crystal; case; functional; remark; shortest distance from the molecule's Cl to the surface's W [Å]; shortest distance from the molecule's Hf to the surface's W [Å]; height of the precursor's Hf above the undisturbed layer's top heavy atom [Å]; net Bader charge of the adsorbed molecule [e]
clean WC(0001) (W-terminated); "HfCl4 adsorbed on a full inhibitor layer of aniline (bound by aniline → C6H6N* + ½ H2; 3.4 per nm²), less one molecule per cell,, 0.88 nm² surface unit cell"; r²SCAN+rVV10; the layer has a lower form; 2.50; 2.86; -0.9; -0.75
bare W(110) slab; "HfCl4 adsorbed on a full inhibitor layer of (3-aminopropyl)triethoxysilane (bound by APTES → SiC7H18NO2* + C2H5O*; 1.3 per nm²), less one molecule per cell,, 1.48 nm² surface unit cell"; r²SCAN+rVV10; -; 2.52; 2.80; -2.2; -0.80